[PET-OMAD-S (machine-learned potential)] Ge6SSe4Te (Cm): bulk modulus K = 43 GPa
[PET-OMat-S (machine-learned potential)] Fe3MnCo2Ni6 (No. 6): bulk modulus K = 170 GPa
[HSE06] Tl2PbBr4 (C2/m): minimum first-shell distance around Br = 3.001 Å, longest Br–X distance (X = first-shell neighbor) = 3.700 Å
[HSE06] Ca2Co2N3 (No. 12) (remark: doubtful: a missing or small moment may come from starting with too little spin, or none): net spin moment = 0.00 μB/atom
[HSE06] MnCo2Mg3 (No. 123), with the lattice vectors of MnCo2Tl3: elastic constant C13 = 5.27 GPa, elastic constant C33 = 16.54 GPa, elastic constant C44 = 19.29 GPa, maximum local spin moment = 4.844 μ_B, Hill-averaged Poisson ratio = 0.072, longitudinal wave speed c_L in a polycrystal = 3.731 km/s
[r²SCAN] Li4SiGeS6 (No. 1) (remark: doubtful): hole effective mass (harmonic mean over directions) = 2.037 m_e
[PBEsol] CoPd2PtSe6 (R-3): calculated VBM–CBM gap = 0.00 eV
[PBEsol] Rb2SrF2I2 (No. 139): cell volume per atom = 31.1 Å3/atom
[PBEsol+DMFT] NbCo2 (No. 194), -0.5% [0001] uniaxial strain: calculated VBM–CBM gap = 0.00 eV [experiment: unstrained NbCo2 (MgCu2 type, Fd-3m): band gap 0 eV (a metal, no gap)]
[PBEsol] VCu5 (No. 65), with the lattice vectors of VNi5: N(E) within ~0.2 eV of E_F = 0.749 states/eV per atom, spin polarization P close to the Fermi level = 19.29 %, maximum local spin moment = 1.320 μ_B
[PBEsol] Ti3VAu2 (No. 8): mass density = 10.27 g/cc, ⟨d_NN⟩ = 2.749 Å, a = 12.45 Å, b = 2.799 Å, length of lattice vector c = 5.601 Å, angle between the a and c axes of the conventional cell = 102.7 degrees
[r²SCAN+D3(BJ)] Ga7AlTe2Se6 (No. 156): cell volume per atom = 25.9 Å3/atom